Calculated properties

| Formula | Space group | System | Method | Theoretical electronic band gap [eV] | observed |
|---|---|---|---|---|---|
| Ag2HgSnS4 | I-42m | -1% uniaxial strain along [001] | HSE06 | 1.00 | unstrained Ag2HgSnS4 (wurtzite-stannite, Pmn21): band gap 1.32 eV |